Computed values

| Formula | Space group | Theory | Bulk modulus [GPa] |
|---|---|---|---|
| Au3SnBi2 | Fmmm, no. 69 | r²SCAN | 77 |
| Co7Cu | R-3m, no. 166 | PET-OMat-S (machine-learned potential) | 175 |
| AlSiSe | C2/m, no. 12 | r2SCAN+rVV10 | 39 |
| Sb6Te3Se | Pm | PET-MAD-S 1.6 (machine-learned potential) | 42 |
| Nb5VNi2 | P-4m2, no. 115 | PBEsol | 199 |
| KAgC2 | P4/mmm, no. 123 | MACE-MPA-0 (machine-learned potential) | 38 |
| Sc2Ni2Si | C2/c | PBEsol | 130 |
| Mg3MoN3 | Cmcm, no. 63 | PBEsol | 125 |
| ScFeGe | I4/mmm, no. 139 | PBEsol | 113 |
| V4C3Si | P6_3/mmc, no. 194 | HSE06 | 274 |
| Mg3YCu3 | P6_3/m, no. 176 | PBEsol | 54 |
| Rh2CoAl | Fm-3m, no. 225 | SevenNet-l3i5 (machine-learned potential) | 210 |